| crystal | space group | method | Bi 6p PDOS per atom integrated over occupied states | barycentre of the filled part of the Bi 6p band referenced to the Fermi energy [eV] |
|---|---|---|---|---|
| Mg₆Sn₅Bi | Immm | r²SCAN | 4.0 | -3.22 |